Task: estimate the r2SCAN result for the (101) surface of SrZnF4 in I41/a (ending in F over Zn, from the bulk band edges).
Answer: electron affinity 2.80 eV

Task: estimate the r2SCAN with HSE06 band edges result for an interstitial Cu atom (Cu$_\text{i}$) in tetragonal rubidium palladium hydride Rb$_{3}$PdH$_{5}$ in No. 127.
Answer: (-/0) CTL above the VBM 3.49 eV and (-/0) CTL below the CBM 0.31 eV